With r2SCAN meta-GGA, we obtain for the N vacancy complexed with Mg on the Si site in beta-silicon nitride (charge -1, on the N site with 3 Si at 1.73 Å, atom: Mg with 3 N at 1.94 to 1.95 Å, part of the defect) (remark: the vacancy's electrons may be shared out unevenly) a Bader charge of Mg (ground state) of 1.61 e.

Calculations on C on Si's site in YSi (space group Cmcm) with PBEsol + defect scattering theory (remark: not checked against measurements; another form has nearly the same energy) yield a residual resistivity in the dilute limit (averaged over directions) of 23.4 μΩ cm per at.%.

Calculations on an isolated Pd⁰–Xe⁰ atom pair (vs. Ecm, classical scattering on the repulsive part of V(r), lowest state found) with scalar-relativistic r²SCAN (remark: not checked against measurements) yield a momentum-transfer cross section (at 100 eV) of 5.36 Å², a momentum-transfer cross section (at 300 eV) of 3.55 Å², a momentum-transfer cross section (at 1000 eV) of 2.02 Å² and a momentum-transfer cross section (at 3000 eV) of 1.09 Å².

Calculations on the gas-phase dissociative electron attachment e⁻ + Ta(NEt2) → Ta + NEt2⁻ with PBE0-D3(BJ)//ωB97X-D3(BJ) (remark: not checked against measurements; an atom's spin-orbit lowering may be too small) yield a thermochemical threshold energy at 0 K of 2.95 eV.

Calculations on calcium and silicon co-doped AlN, rocksalt phase, at 4.17% and 4.17% of the cation sites, respectively (fully relaxed, single Al44Ca2Si2N48 SQS) with HSE06 on r²SCAN+rVV10 geometries (remark: not checked against measurements) yield a highest filled level relative to the wurtzite phase's (aligned at the anions) of 0.51 eV and a lowest empty level relative to the wurtzite phase's (aligned at the anions) of 0.67 eV.

Calculations on an O atom (bonded to 2 Ga and 1 Zn; 3.51 Å from the defect) at interstitial H (charge -1; as H on metal; nearest metals Zn at 1.8 Å, In at 1.9 Å, Zn at 2.9 Å, Ga at 3.0 Å and Zn at 3.2 Å) in a-In–Ga–Zn–O with cation ratio In:Ga:Zn = 1:1:2 with r2SCAN meta-GGA (remark: not checked against measurements; a learned potential made the glass; usually not the lowest form at this charge; without the cell's charged background, about 0.2 eV higher per unit of positive charge; with the core hole its sign may differ) yield an initial-state O 1s binding-energy shift (relative to its element's mean in the defect-free film) of 0.25 eV and an initial-state O 1s binding-energy shift (relative to the same atom without the defect) of -0.23 eV.

With r²SCAN+rVV10//rev-vdW-DF2, we obtain for dissociation of cyclo[CH2CHCHCHCH2CHCHCH]* into cyclo[CH2CHCHCHCHCHCHCH]* and H* on the Al-terminated (001) slab of θ-CuAl2 (remark: the same calculation in rev-vdW-DF2 missed its lab check) an activation barrier from the adsorbed reactant of 1.19 eV.

Calculations on free-standing 2H-WSe2 ML with Cr at one W site and an H atom adsorbed beside it with HSE06 hybrid DFT (remark: the same atoms are lower as another defect; may be a broken-symmetry spin state; such sites, shapes and spins missed their lab check) yield a net spin moment (charge 0) of 1 μB and a net spin moment (charge -1) of 2 μB.

With scalar-relativistic MP2, we obtain for an isolated C⁰–Zr⁰ atom pair (collision: head-on, energy: CM frame, electronic state: lowest found) (remark: not checked against measurements) a distance of closest approach (at 3000 eV) of 0.2515 Å.

Calculations on decomposition of adsorbed Al(C2H5)2 to adsorbed Al(C2H5) and adsorbed C2H5 on Al/Ni-terminated NiAl(110) with harmonic transition-state theory on optB88-vdW//rev-vdW-DF2 (remark: the same calculation in rev-vdW-DF2 missed its lab check on barriers; the saddle has no imaginary mode on a rigid slab) yield a log10 of the forward rate constant in s⁻¹ (200 °C) of 6.6, a log10 of the forward rate constant in s⁻¹ (300 °C) of 7.4, a log10 of the forward rate constant in s⁻¹ (400 °C) of 8.0 and a log10 of the backward rate constant in s⁻¹ (300 °C, per site at unit coverages) of 10.4.

Calculations on Co migration by the vacancy mechanism in Mo2N (space group I41/amd) (on Mo's site, paired with a vacancy of Mo) with optB86b-vdW on r²SCAN geometries (remark: the same calculation in r2SCAN missed its lab check; the host's order may not be its lowest; the perfect host can distort, which makes this less sure; may not be converged with the cell's size; a lower path may be missing) yield an activation energy of diffusion at a fixed vacancy concentration of 2.43 eV.

Calculations on the reaction Ta(N(CH3)2)3(NH3)* → Ta(N(CH3)2)3(NH2)* + H* on N-terminated ε-TaN(10-11) with harmonic transition-state theory on rev-vdW-DF2 (remark: this method missed its lab check on barriers) yield a log10 of the forward rate constant in s⁻¹ (200 °C) of 9.7, a log10 of the forward rate constant in s⁻¹ (300 °C) of 10.3, a log10 of the forward rate constant in s⁻¹ (400 °C) of 10.7 and a log10 of the backward rate constant in s⁻¹ (300 °C, per site at unit coverages) of -4.9.